First-principles data

- Hf2CuIn (I4/mmm), (100) surface, 8.8 Å film: HSE06 calculated bandgap 0.0 eV
- Ni3PtCo2Fe2 (Pmm2), neutral V_Co defect (next to 2 Co, 4 Fe, 4 Ni and 2 Pt), 32-atom cell: r²SCAN+rVV10 density of electronic states g(E) within roughly 0.4 eV on either side of the Fermi level 0.627 states/eV per atom, spin polarization P close to the Fermi level -58.21 %, net spin magnetic moment per cell 47.48 Bohr magnetons, max. atomic spin moment m_s 3.286 Bohr magnetons
- chalcopyrite CuBS2, Pt_B defect, 1 in 8: PBEsol substitution energy E_sub 1.9 eV
- Sn3TaS4Se4 (Pm), ultrathin sheet, 3 layers: r²SCAN+D3(BJ) (remark: doubtful) density of electronic states g(E) within roughly 0.2 eV on either side of the Fermi level 0.220 states/eV per atom
- TlRbS (C2/m), neutral V_Rb defect, 36-atom cell, from the pure elements: PBEsol (remark: doubtful: it relaxed to a cell whose proportions differ from the given one's by over 8%) formation enthalpy 2.2 eV
- PdAu3Sn6 (P3m1), (11-20) surface, 6.8 Å film: r2SCAN E_surf 0.6 J/m²
- RbIF, (101) thin film, about 8 Å thick (on the ordered crystal's own axes), with K for the outermost Rb: PBEsol conduction band minimum below the vacuum level 3.0 eV
- SnCuScS3 (Cmc21), neutral V_S defect (next to 1 Cu, 2 Sc and 1 Sn), 36-atom cell: SCAN0 calculated max. energy gap near E_F 1.858 eV, calculated HOMO-LUMO energy gap ΔE_HL 1.858 eV
- Bi6SeS5Te3 (Cm): r²SCAN+D3(BJ) V/N 29 A^3/atom
- SrY3Pd4 (Cm): PET-MAD-S 1.6 (machine-learned potential) V/N 23 A^3/atom
- strontium tellurate (P2/c), (010) slab, 12.1 Å film: HSE06 calculated bandgap 3.9 eV
- GST-124 (R3m), Mo_Ge defect, 1 in 4: LDA (remark: doubtful: the moment doesn't fit the electron count, so bands are partly filled on this k-mesh) net spin magnetic moment per cell 2.239 Bohr magnetons, max. atomic spin moment m_s 2.049 Bohr magnetons
- SnAg4 (I4/m): MS-PBEl (remark: doubtful: it includes the strain energy of another functional's geometry) ΔH_f 0.0 eV/atom
- CaNb2Ir2 (I4/mmm), Pd substituting for Ir, 1 in 10: r2SCAN density of electronic states g(E) within roughly 0.4 eV on either side of the Fermi level 0.528 states/eV per atom
- SnPd2Ti (I4/mmm), (100) slab, 4.3 Å film: rev-vdW-DF2 density of electronic states g(E) within roughly 0.2 eV on either side of the Fermi level 0.835 states/eV per atom
- CuAu-ordered CuInS2 (P-4m2), Au substituting for In, 1 in 8: optB88-vdW (remark: doubtful) net spin magnetic moment per cell 0.002 Bohr magnetons